First-principles data

Within optB88-vdW//rev-vdW-DF2, the reaction Si3H8* → SiH3SiH2* + SiH3* on Ni-terminated δ-Ni2Si(100) (axes b < a < c) precovered with 5.7 CO per nm² (A = 1.05 nm²) (remark: not checked against measurements; the layer rearranges into a higher form than its reference, and a lower one may exist; it may split as it lands) is found to have a reaction energy E_rxn, non-interacting separate adsorbates of -1.20 eV.
diffusion of the interstitial B along the (211) twin boundary in C11b WSi2 was studied in DFT-PBEsol (remark: not checked against measurements; some host atoms leave their sites in the lowest form), where its migration barrier E_m, [12̄0] direction equals 1.02 eV, its migration barrier E_m, [215̄] direction equals 1.02 eV, its lowest-direction migration energy relative to bulk equals -0.52 eV and its migration barrier in the easiest direction minus the bulk's, plus the segregation energy equals -2.07 eV.
Within optB86b-vdW on r2SCAN geometries, Ca diffusion by exchange with a vacancy in Si₂Zr in Cmcm (Si-site substitution with a V_Si partner, c < a < b setting) (remark: the same calculation in r2SCAN missed its lab check) is found to have an E_a for diffusion at constant c_v of 0.66 eV.
Within DFT-HSE06, interstitial O near the interface of amorphous HfO2 on amorphous In2O3 (3.1 Å into the amorphous HfO2 from interface 1, bonded to 3 Hf at charge 0, bonded to 3 Hf at charge -2) (remark: one site in one model; the defect moves or rebonds away from this site) is found to have a spin-only total magnetic moment of the supercell, charge state 0 of 0.00 μ_B, a closest-neighbor bond length of the O atom, to Hf, charge state 0 of 2.053 Å and an IAO partial charge on O (charge state 0) of -0.77 e.
Within r2SCAN+rVV10, the reaction SbH3(g) → SbH2* + H* (dissociative adsorption; SbH2 goes to the Ga atom and H to the As atom) at two bonded surface atoms (bare Ga and bare As) on clean GaAs(110) (1.35 nm² cell) is found to have a zero-point vibrational contribution to the activation energy out of the adsorbed precursor state of -0.08 eV, a change in the transition-state energy on including ZPE, versus separated reactants of -0.03 eV, a zero-point vibrational contribution to ΔE_ads in the pre-reaction state of 0.05 eV and a zero-point vibrational contribution to the energy of reaction, with the separated reactants as the zero of energy and the product as the final state of 0.04 eV.
Within r2SCAN+rVV10, the ligand transfer F* + Zn(CH3)2 → CH3* + ZnF(CH3), which hands CH3 to a top Al atom (originally bonded to 2 O and 2 F) on fluorinated (0001)-oriented alpha-phase Al₂O₃, fluorine areal density 10.2×10¹⁴ cm⁻² (cell area 1.37 nm²) (remark: the starting site has a lower form) is found to have a ZPE correction to E_a (from the adsorbed state) of 0.00 eV, a difference in zero-point vibrational energy between the transition state and the separated reactants of 0.04 eV, a change in zero-point energy on adsorption, before reaction of 0.04 eV and a change in zero-point energy from the separated reactants to the separated products of 0.00 eV.
Within DFT-r2SCAN, a single interstitial B atom in a-Ta₅₀C₂₅N₂₅ (largest interstitial voids as initial sites, relaxed, arithmetic mean over sites) (remark: a learned potential made the glass) is found to have a net Bader charge on B in the relaxed resting position of 0.04 e, a QTAIM atomic volume of B at the equilibrium position of 8.7 Å³, a magnetic moment of B at rest (not at a saddle point) of 0 μ_B and a relaxed NN distance around B of 1.56 Å.
Within RPBE on r2SCAN geometries, Zn diffusion by exchange with a vacancy in CZr in Fm3̄m (on the Zr sublattice, in a pair with one Zr vacancy) (remark: the same calculation in r2SCAN missed its lab check; a lower path may be missing) is found to have an E_a for diffusion at constant c_v of 1.10 eV.